Calculated properties

r²SCAN gives orthorhombic Ga2La3Rh4Si2 (space group Immm) a mean Bader basin volume V_Bader of La of 21.6 Å3, a mean Bader basin volume V_Bader of Rh of 21.9 Å3, a mean Bader basin volume V_Bader of Ga of 21.1 Å3 and a mean Bader basin volume V_Bader of Si of 13.4 Å3.
r²SCAN predicts that tetragonal MnNb5W4 (space group P4/mmm) has a mean Bader basin volume V_Bader of Nb of 14.7 Å3, a mean Bader basin volume V_Bader of W of 19.3 Å3 and a mean Bader basin volume V_Bader of Mn of 15.0 Å3.
r²SCAN gives tetragonal Al4Ni15Pd (space group P4/mmm) a mean Bader basin volume V_Bader of Ni of 12.5 Å3, a mean Bader basin volume V_Bader of Pd of 14.4 Å3 and a mean Bader basin volume V_Bader of Al of 5.0 Å3.
r2SCAN+rVV10 gives orthorhombic CeTe6Y (space group Amm2) a mean Bader basin volume V_Bader of Ce of 21.1 Å3, a mean Bader basin volume V_Bader of Y of 16.4 Å3 and a mean Bader basin volume V_Bader of Te of 34.6 Å3.
r²SCAN predicts that Ti4InGaN2 (space group P-6m2) has a mean Bader basin volume V_Bader of Ti of 10.1 Å3, a mean Bader basin volume V_Bader of In of 24.1 Å3, a mean Bader basin volume V_Bader of Ga of 21.2 Å3 and a mean Bader basin volume V_Bader of N of 11.6 Å3.
r²SCAN gives orthorhombic OSSrZn (space group P212121) a mean Bader basin volume V_Bader of Sr of 18.0 Å3, a mean Bader basin volume V_Bader of Zn of 11.8 Å3, a mean Bader basin volume V_Bader of O of 15.2 Å3 and a mean Bader basin volume V_Bader of S of 30.6 Å3.
r²SCAN predicts that tetragonal AgMgPt2 (space group P4/mmm) has a mean Bader basin volume V_Bader of Mg of 5.2 Å3, a mean Bader basin volume V_Bader of Pt of 20.8 Å3 and a mean Bader basin volume V_Bader of Ag of 16.2 Å3.
r²SCAN gives orthorhombic Fe4Ge4Sc2Zr (space group Immm) a mean Bader basin volume V_Bader of Sc of 11.0 Å3, a mean Bader basin volume V_Bader of Zr of 15.2 Å3, a mean Bader basin volume V_Bader of Fe of 13.7 Å3 and a mean Bader basin volume V_Bader of Ge of 20.3 Å3.
r²SCAN predicts that orthorhombic N3NpPu2 (space group Immm) has a mean Bader basin volume V_Bader of Np of 17.5 Å3, a mean Bader basin volume V_Bader of Pu of 18.0 Å3 and a mean Bader basin volume V_Bader of N of 12.6 Å3.
r²SCAN predicts that SrGaSn (space group P3m1) has a mean Bader basin volume V_Bader of Sr of 21.2 Å3, a mean Bader basin volume V_Bader of Ga of 28.0 Å3 and a mean Bader basin volume V_Bader of Sn of 37.3 Å3.
r2SCAN+rVV10 gives orthorhombic Au2BiNa4Sb (space group Amm2) a mean Bader basin volume V_Bader of Na of 10.5 Å3, a mean Bader basin volume V_Bader of Au of 34.1 Å3, a mean Bader basin volume V_Bader of Bi of 48.2 Å3 and a mean Bader basin volume V_Bader of Sb of 46.2 Å3.
r2SCAN+rVV10 predicts that monoclinic Bi2La6Sb3Te (space group C2/m) has a mean Bader basin volume V_Bader of La of 24.8 Å3, a mean Bader basin volume V_Bader of Bi of 46.7 Å3, a mean Bader basin volume V_Bader of Sb of 45.1 Å3 and a mean Bader basin volume V_Bader of Te of 44.5 Å3.
r2SCAN+rVV10 gives RbAg2Br4 (space group P42/mmc) a mean Bader basin volume V_Bader of Rb of 27.5 Å3, a mean Bader basin volume V_Bader of Ag of 24.9 Å3 and a mean Bader basin volume V_Bader of Br of 38.7 Å3.
r²SCAN predicts that CsTlZnF6 (space group Imma) has a mean Bader basin volume V_Bader of Cs of 39.2 Å3, a mean Bader basin volume V_Bader of Tl of 15.3 Å3, a mean Bader basin volume V_Bader of Zn of 8.4 Å3 and a mean Bader basin volume V_Bader of F of 15.9 Å3.
r2SCAN+U gives monoclinic AcO12Pu3Tl2 (space group C2/m) a mean Bader basin volume V_Bader of Tl of 31.8 Å3, a mean Bader basin volume V_Bader of Ac of 20.6 Å3, a mean Bader basin volume V_Bader of Pu of 14.0 Å3 and a mean Bader basin volume V_Bader of O of 15.3 Å3.
r2SCAN+rVV10 gives Ba4GeSb4 (space group P42/nmc) a mean Bader basin volume V_Bader of Ba of 31.0 Å3, a mean Bader basin volume V_Bader of Ge of 21.4 Å3 and a mean Bader basin volume V_Bader of Sb of 52.4 Å3.
r²SCAN predicts that tetragonal Ca2In8Ni (space group P4/mmm) has a mean Bader basin volume V_Bader of Ca of 14.2 Å3, a mean Bader basin volume V_Bader of Ni of 16.6 Å3 and a mean Bader basin volume V_Bader of In of 27.0 Å3.
r²SCAN gives Ba(ClO3)2·H2O (space group C2/c) a mean Bader basin volume V_Bader of Ba of 23.8 Å3, a mean Bader basin volume V_Bader of H of 2.1 Å3, a mean Bader basin volume V_Bader of Cl of 12.0 Å3 and a mean Bader basin volume V_Bader of O of 15.9 Å3.
r2SCAN+rVV10 gives triclinic C10H14Cd2Cl4CuN4O8 (space group P-1) a mean Bader basin volume V_Bader of Cl of 31.5 Å3.
r2SCAN+rVV10 gives Ba6Bi2P (space group P21/c) a mean Bader basin volume V_Bader of Ba of 41.0 Å3, a mean Bader basin volume V_Bader of Bi of 64.4 Å3 and a mean Bader basin volume V_Bader of P of 39.5 Å3.
r2SCAN+U predicts that Cs3Pu2Br9 (space group P-3m1) has a mean Bader basin volume V_Bader of Cs of 42.7 Å3, a mean Bader basin volume V_Bader of Pu of 21.2 Å3 and a mean Bader basin volume V_Bader of Br of 42.9 Å3.
r2SCAN+rVV10 gives trigonal Mo2S4Te2W (space group P3m1) a mean Bader basin volume V_Bader of W of 13.3 Å3, a mean Bader basin volume V_Bader of Mo of 14.0 Å3, a mean Bader basin volume V_Bader of Te of 28.3 Å3 and a mean Bader basin volume V_Bader of S of 22.7 Å3.
r²SCAN predicts that trigonal CaIO6Sc (space group P-31c) has a mean Bader basin volume V_Bader of Ca of 12.5 Å3, a mean Bader basin volume V_Bader of Sc of 8.5 Å3, a mean Bader basin volume V_Bader of I of 8.3 Å3 and a mean Bader basin volume V_Bader of O of 15.1 Å3.
r²SCAN predicts that tetragonal Ge2HfPd7 (space group I4/mmm) has a mean Bader basin volume V_Bader of Hf of 12.5 Å3, a mean Bader basin volume V_Bader of Pd of 17.5 Å3 and a mean Bader basin volume V_Bader of Ge of 13.2 Å3.